compound; space group; case; functional; remark; result
RhSr2F7; No. 14; (102) facet, F termination above 4 F and SrRh; r²SCAN; -; Δz of surface F (positive away from the slab center) -0.43 Å
post-perovskite SnCaO3; -; (130) facet, CaO termination above 2 O; r²SCAN; -; "Δz of surface Ca (positive away from the slab center) -0.06 Å; Δz of surface O (positive away from the slab center) 0.21 Å"
Pd5SbAs; No. 123; (100) facet, a half layer of Pd2Sb termination above Pd3As; r²SCAN; -; "Δz of surface Pd (positive away from the slab center) -0.17 Å; Δz of surface Sb (positive away from the slab center) -0.10 Å"
hexagonal ZnIn2S4; P-3m1; (0001) surface, ending in S over In; r2SCAN+rVV10; -; Δz of surface S (positive away from the slab center) 0.01 Å
CrYSeO6; No. 163; (0001) facet, a half layer of CrSe termination above 3 O; r2SCAN+U; -; "Δz of surface Cr (positive away from the slab center) -0.64 Å; Δz of surface Se (positive away from the slab center) -0.05 Å"
AuLi2Ge; No. 216; (110) facet, AuLi2Ge termination above AuLi2Ge; r²SCAN; -; "Δz of surface Li (positive away from the slab center) 0.04 Å; Δz of surface Au (positive away from the slab center) -0.28 Å; Δz of surface Ge (positive away from the slab center) 0.09 Å"
Ir2BaSi9; No. 15; (111) facet, BaSi termination above 4 Si; r²SCAN; -; "Δz of surface Ba (positive away from the slab center) 0.17 Å; Δz of surface Si (positive away from the slab center) -0.77 Å"
NbBiO4; No. 2; (011) facet, O termination above O, O and Nb; r²SCAN; -; Δz of surface O (positive away from the slab center) 0.47 Å
Rb2SiAs2; Ibam; (110) surface, ending in Rb over As; r2SCAN+rVV10; The ionisation energy lies outside the usual range, so it may be wrong; Δz of surface Rb (positive away from the slab center) -0.13 Å
C14 Laves phase Fe2Ti; No. 194; (10-11) facet, a half layer of Fe termination above TiFe; r²SCAN; -; Δz of surface Fe (positive away from the slab center) -0.11 Å
IrLa2O5; No. 87; (121) facet, O termination above O and LaIrO; r²SCAN; -; Δz of surface O (positive away from the slab center) -0.18 Å
ReOF4; No. 15; (001) facet, F (out of ReF2) termination above O, F, Re, 2 F, F, F, ReF (out of ReF2), F, O, O, F, ReF2, O, F, F, Re, F, 2 F, 2 F, F, Re, F, F, O, ReF2 and F; r2SCAN+rVV10; -; Δz of surface F (positive away from the slab center) -0.07 Å
rhombohedral Fe2S3O12; -; (0001) facet, Fe termination above 3 O; r2SCAN+U; -; Δz of surface Fe (positive away from the slab center) -0.85 Å
Ti5Si2P2; No. 64; (001) facet, 2 Ti termination above Si; r²SCAN; -; Δz of surface Ti (positive away from the slab center) -0.26 Å
RhSc5; No. 12; (20-1) facet, a half layer of Sc termination above Sc and Sc; r²SCAN; -; Δz of surface Sc (positive away from the slab center) -0.24 Å
Y5LaS6; No. 12; (10-1) facet, Y5LaS6 termination above Y5LaS6; r²SCAN; -; "Δz of surface Y (positive away from the slab center) -0.20 Å; Δz of surface La (positive away from the slab center) -0.05 Å"